Simulation summary

[r²SCAN] ZnTi8 (I4/mmm, #139): mean atomic volume = 16.9 Å³ per atom
[TASK] NiRhLaSi2 (P4/nmm, #129), (1 0 0) slab, 8.2 Å film: computed electronic band gap = 0.00 eV
[r²SCAN] strontium metaniobate (Pbam, #55): electron effective mass m* = 0.76 mₑ
[SevenNet-0 (machine-learned potential)] Mg5CuZn4 (P4/mmm), neutral Zn vacancy (8-fold site), 40-atom cell, from the pure elements: E_f = 0.35 eV
[GGA-PBEsol] strontium peroxide (Cmcm, #63), Na atom occupying a Sr lattice site, 1 in 16: cell spin magnetic moment = 0.961 μB, maximum spin magnetic moment on a single atom = 0.098 μB
[vdW-DF3-opt1] Nb2Y2C3 (P-1, #2), neutral N interstitial, 35-atom cell, from the pure elements (remark: doubtful: it includes the strain energy of another functional's geometry): E_f = -2.91 eV
[GGA-PBEsol] TiTaW (P3m1), (11-20) surface, 11.3 Å film: computed electronic band gap = 0.00 eV
[vdW-DF] MoTiZrO6 (P1, #1): net spin moment = 0.22 μB/atom
[GGA-PBEsol] Zn2SiO4 (I-42d), W substituting for Si, 1 in 4 (remark: doubtful: the moment doesn't fit the electron count, so bands are partly filled on this k-mesh): cell spin magnetic moment = 1.482 μB, maximum spin magnetic moment on a single atom = 0.582 μB
[LDA] ZrGe (Pnma), (001) surface, 5.4 Å film: average DOS within approximately ±0.2 eV of the Fermi level = 0.560 states/eV per atom
[HSE] Ru2GdB2 (Fddd, #70), (0 0 1) slab, 9.7 Å film: E_vac − E_F = 3.40 eV
[r²SCAN] CoZrC (P-62m, #189), (10-10) slab, 5.1 Å film: E_vac − E_F = 3.34 eV
[r²SCAN] 1T-niobium ditelluride: average DOS within approximately ±0.4 eV of the Fermi level = 0.558 states/eV per atom
[MACE-MPA-0 (machine-learned potential)] V4SiSb2 (I4/mcm, #140), (1 0 1) slab, 6.3 Å film: surface energy γ = 1.45 J/m²
[r²SCAN] Ni2TaTe3, Pd atom occupying a Ni lattice site (9-fold site) in a sheet, 1 in 12 (remark: doubtful: the result may have an error that comes from the set-up or the analysis): E_vac − E_F = 4.66 eV
[vdW-DF-cx] Pb4Ni3La4 (R3, #146), K atom occupying a La lattice site (7-fold site), 1 in 12: average DOS within approximately ±0.4 eV of the Fermi level = 0.734 states/eV per atom
[HSE] Fe2PbP4O14 (P-1, #2), N atom occupying an O lattice site (site 1 of 7), 1 in 28 (remark: not the ground state): computed largest energy gap near the Fermi level = 2.409 eV, computed energy gap between occupied and unoccupied states = 2.409 eV, cell spin magnetic moment = 19 μB, maximum spin magnetic moment on a single atom = 4.313 μB
[r²SCAN] LN-type zinc metatitanate, In atom occupying a Zn lattice site, 1 in 8: computed largest energy gap near the Fermi level = 3.175 eV, computed energy gap between occupied and unoccupied states = 0.000 eV [lab value: undoped ZnTiO3 (R-3): band gap 3.1 eV]
[r²SCAN] calcium thiosilicate (Fddd, #70), Ag atom occupying a Ca lattice site, 1 in 8: lattice parameter a = 7.446 Å, lattice parameter b = 12.00 Å, c lattice constant = 15.07 Å, atomic volume change ΔΩ/Ω_0 = -0.701 %
[HSE] AlCoLa (Pbcm, #57): average DOS within approximately ±0.4 eV of the Fermi level = 0.452 states/eV per atom
[r2SCAN+D3(BJ)] hexagonal perovskite Ta4Ba5O15, P atom occupying an O lattice site (site 1 of 3), 1 in 15 (remark: doubtful): cell spin magnetic moment = 0.375 μB, maximum spin magnetic moment on a single atom = 0.185 μB
[r²SCAN] Hg4BeMgS6 (Cm, #8): ΔH_f = -0.59 eV atom⁻¹
[r2SCAN+SOC] Mg17Ba2 (R-3m, #166), neutral missing Ba atom, 38-atom cell: average DOS within approximately ±0.4 eV of the Fermi level = 0.483 states/eV per atom
[MACE-MPA-0 (machine-learned potential)] TlCdLi2 (F-43m, #216): mean atomic volume = 20.2 Å³ per atom
[HSE] InScTe2 (R3m, #160), neutral missing Te atom (site 1 of 2), 28-atom cell (remark: doubtful: the average over energy may be far from the value at the Fermi level itself, and can even change the other way): average DOS within approximately ±0.4 eV of the Fermi level = 0.103 states/eV per atom
[GGA-PBEsol] Nb2RhCo2 (P4/mbm): lowest zone-centre optic mode frequency (negative when imaginary) = 108.0 cm^-1
[SOGGA] AlNiHf4 (P4/mcc, #124), (1 0 1) slab, 6.1 Å film: average DOS within approximately ±0.2 eV of the Fermi level = 1.223 states/eV per atom
[AM05] Co3RhMn4 (I4/mmm, #139), (1 0 0) slab, 4.0 Å film: net spin moment = 2.75 μB/atom
[HSEsol] ZrV4W (F-43m): average DOS within approximately ±0.4 eV of the Fermi level = 0.932 states/eV per atom
[HSE] HfIrSn (F-43m), (110) surface, 11.1 Å film (remark: doubtful: it includes the strain energy of another functional's geometry): surface energy γ = 1.63 J/m²
[GGA-PBEsol] Ir3Ru (Pm-3m, #221), (1 1 1) slab, 8.8 Å film: surface energy γ = 2.75 J/m²
[HISS] CdPb4S5 (I4/m, #87): computed minimum direct energy gap = 1.687 eV